Q: What does MACE-MPA-0 (machine-learned potential) give for BaPbZr<sub>2</sub>O<sub>6</sub> (barium lead zirconium oxide) [No. 25] (under uniaxial strain of -1.5% in the [001] direction)?
A: The volume is 15.2 Å³/atom.

Task: estimate the r2SCAN meta-GGA result for Hf<sub>3</sub>Sn<sub>3</sub>N<sub>8</sub> (hafnium tin nitride) [No. 174].
Answer: volume 16.8 Å³/atom